Calculated properties

* AgP₂BiS₆, Pb_P (site 1 of 2) in a sheet, substituted fraction x = 1/6: DFT-PBEsol (remark: doubtful) WF 5.97 eV